First-principles data

Task: estimate the PBE result for orthorhombic Ru$_3$Ni [Cmc2$_1$, no. 36].
Answer: first-shell Ni bond distance (max.) 2.689 Å

Q: What does PBE give for orthorhombic ZnFeNiO$_4$ [Imma, no. 74] (-0.5% biaxial strain in the (100) plane)?
A: The first-shell Ni bond distance (max.) is 2.085 Å and the strain perpendicular to the (100) plane is 0.468 %.

Q: What does PBEsol give for Li4NiPdAs4 [C2/m] (+1% biaxial strain in the (001) plane)?
A: The first-shell Ni bond distance (max.) is 2.770 Å and the strain perpendicular to the (001) plane is -0.406 %.

Task: estimate the PBEsol result for orthorhombic Mn$_3$Ni$_3$Sn$_2$ [Amm2, no. 38] (-2.4% biaxial strain in the (001) plane).
Answer: first-shell Ni bond distance (max.) 2.973 Å and strain perpendicular to the (001) plane 2.534 %